Q: What does PBEsol, for the best-conducting or the mean polarisation give for NbTaC2 (R-3m) (wavelength: 555, thickness: 200) (remark: above a zero of ε1 at 2.41 eV that is too damped to count)?
A: The Epl of the lowest plasmon mode (best-conducting or average polarization) is 10.37 eV.

Q: What does r²SCAN, for the best-conducting or the mean polarisation give for CoTmGe2 (Cmcm) (remark: above a zero of ε1 at 2.14 eV that is too damped to count)?
A: The Epl of the lowest plasmon mode (best-conducting or average polarization) is 17.03 eV.

Q: What does r²SCAN, for the best-conducting or the mean polarisation give for Bi2CoY6 (P-62m) (remark: above a zero of ε1 at 0.43 eV that is too damped to count)?
A: The Epl of the lowest plasmon mode (best-conducting or average polarization) is 13.39 eV.

Q: What does r²SCAN, for the best-conducting or the mean polarisation give for yttrium nickel borocarbide (I4/mmm) (remark: above a zero of ε1 at 2.30 eV that is too damped to count)?
A: The Epl of the lowest plasmon mode (best-conducting or average polarization) is 15.92 eV.

Task: estimate the r²SCAN+rVV10, for the best-conducting or the mean polarisation result for ZnFe2 (I4/mmm) (remark: above a zero of ε1 at 5.24 eV that is too damped to count).
Answer: Epl of the lowest plasmon mode (best-conducting or average polarization) 15.02 eV

Q: What does r²SCAN+rVV10, for the best-conducting or the mean polarisation give for CaLa2Sb2 (P4/mbm) (remark: above a zero of ε1 at 0.35 eV that is too damped to count)?
A: The Epl of the lowest plasmon mode (best-conducting or average polarization) is 13.12 eV.

Task: estimate the r²SCAN, for the best-conducting or the mean polarisation result for WPd12 (Im-3) (remark: above a zero of ε1 at 1.54 eV that is too damped to count).
Answer: Epl of the lowest plasmon mode (best-conducting or average polarization) 9.47 eV

Q: What does r²SCAN, for the best-conducting or the mean polarisation give for Cr3Cu3Te8 (R-3m) (remark: above a zero of ε1 at 1.19 eV that is too damped to count)?
A: The Epl of the lowest plasmon mode (best-conducting or average polarization) is 16.92 eV.